Calculated properties

Calculations on La3Mg2Zn7 (R-3m) with r²SCAN yield a plasma energy ħω_p of 3.68 eV, a Fermi-surface rms average of vF of 3.96 ×10⁵ m/s, a ρ0λ product of 15.5 ×10⁻¹⁶ Ω m², a minimum plasma energy ħω_p of 3.35 eV, a plasma frequency along the direction where it is highest of 3.83 eV and a figure of merit ρλ along the optimal transport axis of 14.7 ×10⁻¹⁶ Ω m².